According to r²SCAN on r²SCAN+rVV10 geometries, a surface Cu atom (bonded to 9 Cu, and to Cl of the adsorbate; level with the adsorbate-free surface's top heavy atom; one of 8 alike) beside reacted PCl3 (split into P (on Cu) and 3 × Cl (on Cu)) on uncovered (111) face of copper (adsorbed at a surface density of 1.14 × 10¹⁴ per cm²) (remark: other products may be lower) has a Q_Bader of Cu (ground state) of 0.15 e, an atoms-in-molecules (AIM) charge on Cu with the core vacancy present and its charge counted of 0.64 e and an initial-state Cu 2p3/2 CLS range over like atoms (max − min) of 0.15 eV.
At the r2SCAN level, Cu diffusion via vacancies in cubic niobium(IV) carbide (NbC) (Fm-3m) (occupying the C lattice site, associated with a missing C atom) shows a QTAIM charge of Cu in the ground-state configuration of -0.89 e, a magnetic moment of Cu in the lowest-energy state of 0.0 μ_B, a ΔV_rel (ground state) of 7.9 Å^3 and a shortest Cu–Nb interatomic distance in the most stable configuration of 2.43 Å.
At the r2SCAN level, Cu_i in a-SiCN:H ([H] = 21 at.%) (charge state q = 0, lowest-energy site per supercell, averaged over supercells) (remark: the glass is a bond-switching model; charge or spin leaves the guest in some cells; the guest binds to a flaw of the glass in some cells) shows an electrons lost by Cu according to Bader charge analysis of 0.24 e and a net spin magnetization of 1 μ_B.
According to r2SCAN, Cu substituting for Ta at the (0001) stacking fault in hexagonal tantalum disilicide (TaSi₂) (P6₂22) (R = 1/6[2-1-10]) has a Bader charge on Cu at the site closest to the fault plane of -0.07 e, a d_min(Cu–X) at the site nearest the fault plane, X = any neighboring atom of 2.375 Å, a Bader charge of Cu far from the fault of 0.00 e, a nearest-neighbor distance of Cu far from the fault of 2.428 Å and a ΔV_rel at a site remote from the fault plane of -1.0 Å^3.
According to r2SCAN, an Cu atom dissolved interstitially in amorphous Cu₅₀Zr₅₀ (largest interstitial voids as initial sites, relaxed, arithmetic mean over sites) (remark: a learned potential made the glass) has a Bader charge of Cu at its equilibrium site of -1.33 e, a V_Bader(Cu) at the energy minimum of 18.2 Å^3, a local magnetic moment of Cu in the relaxed position of 0.0 μ_B and a dNN of Cu at its relaxed site of 2.42 Å.
At the r2SCAN level, an extra Cu atom in borophosphosilicate glass with three B and two P to 14 Si (charge 0, mean over cells) (remark: the glass is a bond-switching model) shows a Q_Bader(Cu) at the initial minimum of the migration path of 0.85 e, a M_tot at the migration IS of 1 μ_B, a NN distance of Cu (initial state, IS, of the migration path) of 1.89 Å and a strain energy of the glass in the initial state of migration of 4.17 eV.
At the r2SCAN level, interstitial Cu in amorphous SiBCN containing 8% H (charge state q = +1, lowest-energy site per supercell, averaged over supercells) (remark: the glass is a bond-switching model; the guest binds to a flaw of the glass in some cells) shows an electrons lost by Cu according to Bader charge analysis of 0.48 e and a net spin magnetization of 0 μ_B.
According to r2SCAN, substitutional Cu on the P site in hexagonal molybdenum monophosphide (MoP) (P-6m2) has a QTAIM atomic charge q(Cu) of -0.35 e, a local magnetic moment on Cu of 0.0 μ_B, a V_rel of 0.6 Å^3, a shortest copper-molybdenum distance of 2.51 Å and a shortest copper-phosphorus distance of 3.12 Å.
At the r2SCAN level, Cu-for-Ru substitution in amorphous Ru₇₂B₂₈ (avg. over sites) (remark: a learned potential made the glass) shows an electrons lost by Cu according to Bader charge analysis of 0.15 e, a Bader region volume of the Cu atom of 10.2 Å^3, a Cu magnetic moment of 0.0 μ_B and a nearest-neighbor distance of Cu of 2.13 Å.
At the r2SCAN level, substitutional Cu on the Nb site in hexagonal niobium diboride (NbB₂) (P6/mmm) shows a QTAIM atomic charge q(Cu) of 0.47 e, a local magnetic moment on Cu of 0.0 μ_B, a V_rel of -1.0 Å^3, a shortest copper-boron distance of 2.18 Å and a shortest copper-niobium distance of 2.68 Å.
According to r²SCAN+rVV10, one Cu atom on a free-standing h-BN sheet, one layer thick, with a 21.8° grain boundary built from 5-7 dislocation cores with B-B bonds (adsorption minimum, atom coming from beneath the sheet) has an electrons lost by Cu according to Bader charge analysis of 0.09 e, a Cu magnetic moment (Hirshfeld) of 0.67 μ_B, a net spin magnetization of 1 μ_B and a r_min(Cu–B) of 2.22 Å.
At the r²SCAN (VASP) level, the Cu interstitial at a 3SSF(5,3) on (0001) in hexagonal carborundum (SiC) (P6₃mc) (4H, Zhdanov sequence towards the Si face, q = +1) shows a Cu Bader charge (most energetically favorable site at or next to the fault plane) of 0.3 e, a minimum Cu–C separation for the most stable site at or adjacent to the fault of 1.966 Å, a Bader charge of Cu far from the fault of 0.3 e and a shortest Cu–C bond length far from the fault of 1.963 Å.
According to r2SCAN, diffusion of interstitial Cu in cubic hafnium monocarbide (HfC) (Fm-3m) has a QTAIM charge of Cu in the ground-state configuration of 0.09 e, a magnetic moment of Cu in the lowest-energy state of 0.0 μ_B, a ΔV_rel (ground state) of 16.1 Å^3, a shortest Cu–C interatomic distance in the most stable configuration of 2.04 Å and a shortest Cu–Hf interatomic distance in the most stable configuration of 2.29 Å.
According to r²SCAN+rVV10, one Cu atom on free-standing monolayer 1T-PtSe2 with one Se vacancy in the upper face (where it lands from above) has an electrons lost by Cu according to Bader charge analysis of 0.39 e, a Cu magnetic moment (Hirshfeld) of 0.14 μ_B, a net spin magnetization of 1 μ_B and a r_min(Cu–Pt) of 2.45 Å.
According to r²SCAN (VASP), interstitial copper at an intrinsic stacking fault on the (111) plane of cubic elemental silicon (Si) (Fd-3m) (charge state +1) has a QTAIM charge of Cu at the energetically most favorable site in the fault of -0.1 e, a distance from Cu to its nearest Si neighbour at the most energetically favourable site in the fault of 2.352 Å, a Bader charge of Cu far from the fault of 0.2 e and a shortest Cu–Si bond length far from the fault of 2.413 Å.
At the r2SCAN level, Cu on Si's site in MoSi2 (I4/mmm) shows a QTAIM atomic charge q(Cu) of -0.18 e, a local magnetic moment on Cu of 0.0 μ_B, a V_rel of 0.5 Å^3, a shortest copper-silicon distance of 2.50 Å and a shortest copper-molybdenum distance of 2.66 Å.
At the r2SCAN level, an Cu atom dissolved interstitially in amorphous Al₂SiO₅ (in charge state 0, mean value across supercells) (remark: a learned potential made the glass; charge or spin leaves the guest in some cells) shows a Bader atomic charge of Cu at the TS of the hop of 0.56 e, a total spin magnetic moment at the top of the migration barrier of 1 μ_B, a dNN(Cu) at the migration transition state of 1.92 Å and a saddle-point strain energy of the amorphous network during migration of 0.66 eV.
At the r2SCAN level, an Cu atom dissolved interstitially in amorphous GeSe₂ (charge state q = +1, lowest-energy site per supercell, averaged over supercells) (remark: a learned potential made the glass; the guest binds to a flaw of the glass in some cells) shows an electrons lost by Cu according to Bader charge analysis of 0.38 e and a net spin magnetization of 0 μ_B.
According to r2SCAN, Cu dissolved interstitially in low-k organosilicate glass (SiCOH) with two CH3 groups for every three Si (charge state q = -1, lowest-energy site per supercell, averaged over supercells) (remark: the glass is a bond-switching model) has an electrons lost by Cu according to Bader charge analysis of 0.22 e and a net spin magnetization of 0 μ_B.
At the r2SCAN level, interstitial copper at an intrinsic stacking fault on the (111) plane of cubic aluminium arsenide (AlAs) (F-43m) (charge state +1) shows a QTAIM charge of Cu at the energetically most favorable site in the fault of -0.06 e, a nearest-neighbour distance of Cu at the lowest-energy site in the fault of 2.385 Å, a Bader charge of Cu far from the fault of 0.21 e and a nearest-neighbor distance of Cu far from the fault of 2.488 Å.
At the r2SCAN level, an Cu atom dissolved interstitially in amorphous As₂Se₃ (in charge state +1, mean value across supercells) (remark: a learned potential made the glass; the guest binds to a flaw of the glass in some cells) shows a Q_Bader(Cu) at the initial minimum of the migration path of 0.42 e, a M_tot at the migration IS of 0 μ_B, a NN distance of Cu (initial state, IS, of the migration path) of 2.38 Å and a strain energy of the glass in the initial state of migration of 0.51 eV.
According to r2SCAN, a Cu interstitial defect in tetragonal dimolybdenum nitride (Mo₂N) (I4₁/amd) has a QTAIM atomic charge q(Cu) of -0.61 e, a local magnetic moment on Cu of 0.0 μ_B, a V_rel of 13.4 Å^3, a shortest copper-molybdenum distance of 2.30 Å and a shortest copper-nitrogen distance of 2.87 Å.
At the r²SCAN+rVV10 level, Cu single atom on defective free-standing 1H-MoS₂ monolayer with a four-atom vacancy (1 Mo + 3 neighbouring S) cut from the upper side (adatom arriving from the upper side, at its relaxed position) shows an electrons lost by Cu according to Bader charge analysis of 0.38 e, a Cu magnetic moment (Hirshfeld) of 0.04 μ_B, a net spin magnetization of 1 μ_B, a r_min(Cu–S) of 2.16 Å and a r_min(Cu–Mo) of 2.76 Å.
At the r2SCAN level, an Cu atom dissolved interstitially in amorphous Zr₂Al₂O₇ (in charge state +1, mean value across supercells) (remark: a learned potential made the glass) shows a Q_Bader(Cu) at the initial minimum of the migration path of 0.72 e, a M_tot at the migration IS of 0 μ_B, a NN distance of Cu (initial state, IS, of the migration path) of 1.87 Å and a strain energy of the glass in the initial state of migration of 0.78 eV.